Simulation summary

With PBE0-D4//rev-vdW-DF2, we obtain for solid Re(C7H11)(CO)3 (C7H11 has SMILES C=C(C)[CH-]C(=C)C) (molecular solid in P21/m, primitive cell of 2 formula units, assumed to pack like the corresponding manganese compound) (remark: the same calculation in rev-vdW-DF2 missed its lab check on differences between like compounds) a static-lattice sublimation energy of 88.2 kJ/mol, a subl. enthalpy (298 K) of 83.1 kJ/mol and a static sublimation energy (D4 dispersion term only) of 91.0 kJ/mol.